DFT results

| formula | symmetry | system | theory | remark | initial-state Zr 3d core-level binding-energy shift relative to the perfect crystal (single atom 2.7 Å from the defect center, lower value of the 2 inequivalent sites at that distance) [eV] | Zr 3d BE shift vs. defect-free bulk in the initial-state approximation (single atom 2.7 Å from the defect centre, higher-valued of 2 environments at this distance) [eV] |
|---|---|---|---|---|---|---|
| HfZrO4 | Pc | W on Hf's site next to a vacancy of O, polar orthorhombic phase, Hf and Zr in alternate (001) planes, charge +2, on the O site with 2 Hf at 2.13 to 2.25 Å and 2 Zr at 2.13 to 2.26 Å | DFT-r2SCAN | such values missed their lab check, which had only other elements; the ground state's spin is unsure | 0.18 | 0.32 |